{"formula": "ordered W0.5Mo0.5S1.5Se0.5", "sg": "P3m1", "case": "under biaxial strain of +2% in the (0001) plane", "xc": "rev-vdW-DF2", "mean atomic volume [Å³/atom]": 19.1}
{"formula": "Hf2W3N5", "sg": "I4/mmm", "xc": "PBEsol", "mean atomic volume [Å³/atom]": 10.6}
{"formula": "In3P2As", "sg": "P3m1", "xc": "PBE", "remark": "doubtful: the gap is so narrow that the bands may be crossed or inverted", "calculated direct band gap [eV]": 0.038}
{"formula": "Pt3S4Se2", "sg": "P-3m1", "case": "biaxially strained by +3% in the (0001) plane, cell otherwise fixed", "xc": "rVV10", "remark": "doubtful", "strain energy per atom [meV atom⁻¹]": 24.39}